monoclinic HfO2 [P21/c], Ba on Hf's site next to W on Hf's site, charge -1, spin 1/2, about C1 symmetry, nucleus: O with 1 W at 1.92 Å and 2 Hf at 2.09 to 2.19 Å, 1.92 Å from the atom with the most spin by r2SCAN on HSE06 geometries (remark: in a test radical the isotropic part was over 25% off the all-electron value) -> a_iso(¹⁷O) -9.61 MHz, uniaxial hyperfine constant b of the oxygen-17 nucleus (A∥ = a + 2b) -9.22 MHz
alpha-Al2O3 [R-3c], N on O's site next to Zn on Al's site, charge +1, spin 1/2, about C1 symmetry, nucleus: O with 3 Al at 1.83 to 1.94 Å and 1 Zn at 2.01 Å, 2.99 Å from the atom with the most spin by PBEsol on HSE06 geometries (remark: this charge is never the stable one) -> a_iso(¹⁷O) -9.07 MHz, uniaxial hyperfine constant b of the oxygen-17 nucleus (A∥ = a + 2b) -6.21 MHz, e²qQ/h for ¹⁷O 1.85 MHz, spin density integrated over the atom's Voronoi cell 0.036 electrons